formula & symmetry & functional & highest polar LO phonon frequency [cm⁻¹] & lab value \\
\hline
strontium lanthanum zirconium oxide SrLa$_2$ZrO$_6$ & R3, no. 146 & r2SCAN meta-GGA & 625 & - \\
CaF2 & Fm-3m & r2SCAN meta-GGA & 475 & zone-centre LO phonon = 473 cm⁻¹ (fluorite) \\
La$_2$SiO$_5$ & C2/c, no. 15 & r2SCAN meta-GGA & 1019 & - \\
RuTa$_2$O$_7$F & Cmmm, no. 65 & r2SCAN and HSE06 & 864 & - \\
CoInTeO$_6$ & P312, no. 149 & r2SCAN+U & 742 & - \\
MnB$_4$O$_7$ & Cmcm, no. 63 & r2SCAN+U and HSE06 & 1363 & - \\
AgAsO2 & C2 & r2SCAN meta-GGA & 810 & - \\
calcium palladium fluoride CaPdF$_5$ & C2/c, no. 15 & r2SCAN and HSE06 & 679 & - \\
BaSr2CaSb2O & I4mm & r2SCAN and r2SCAN+rVV10 & 337 & - \\
Ag$_2$GaBSe$_4$ & I$\bar{4}$, no. 82 & r2SCAN meta-GGA & 550 & - \\
Gd3CdAlS7 & P63 & r2SCAN and HSE06 & 479 & - \\
sodium lithium tungsten oxide Na$_3$LiWO$_5$ & P$\bar{1}$, no. 2 & r2SCAN meta-GGA & 839 & - \\
strontium zinc nitride Sr$_2$ZnN$_2$ & I4/mmm, no. 139 & r2SCAN meta-GGA & 770 & - \\
La2SF4 & R-3m & r2SCAN meta-GGA & 429 & - \\
potassium sodium selenide KNaSe & Pnma, no. 62 & r2SCAN and r2SCAN+rVV10 & 218 & - \\
double perovskite NaLa$_2$RuO$_6$ & - & r2SCAN and HSE06 & 682 & - \\
Cu$_2$CdGeSe$_2$S$_2$ & Fmm2, no. 42 & r2SCAN meta-GGA & 356 & - \\
Sr3Mn2NbO9 & P-3m1 & r2SCAN+U and HSE06 & 789 & - \\
lanthanum erbium sulfide LaEr$_3$S$_6$ & P2$_1$/m, no. 11 & r2SCAN meta-GGA & 348 & - \\
rubidium nickel sulfide Rb$_2$Ni$_3$S$_4$ & Fmmm, no. 69 & r2SCAN meta-GGA & 364 & - \\
barium gold tin selenide BaAu$_2$SnSe$_4$ & I222, no. 23 & r2SCAN and r2SCAN+rVV10 & 241 & - \\
wolframite-type GaTaO$_4$ & - & r2SCAN meta-GGA & 820 & - \\
Ba$_2$MgC$_6$O$_6$N$_6$ & R$\bar{3}$, no. 148 & r2SCAN meta-GGA & 1589 & - \\
CaAl2Si2-type BaMg2As2 & P-3m1 & r2SCAN and r2SCAN+rVV10 & 305 & - \\
half-Heusler HoNiSb & - & r2SCAN meta-GGA & 191 & - \\
cesium copper zirconium fluoride Cs$_2$Cu$_3$ZrF$_{12}$ & R$\bar{3}$m, no. 166 & r2SCAN and HSE06 & 603 & - \\
CaMg2MnS4 & I4/mmm & r2SCAN and HSE06 & 393 & - \\
Sm$_4$N$_2$S$_3$ & C2/m, no. 12 & r2SCAN meta-GGA & 672 & - \\
barium strontium manganese oxide Ba$_4$SrMn$_2$O$_9$ & P321, no. 150 & r2SCAN+U and HSE06 & 622 & - \\
silver gold chromium selenide AgAuCr$_2$Se$_4$ & P$\bar{6}$m2, no. 187 & r2SCAN and PBEsol+U & 309 & - \\
VP2O7 & Fdd2 & r2SCAN+U and HSE06 & 1368 & - \\
Mn3O4 & I41/amd & r2SCAN+U and HSE06 & 705 & - \\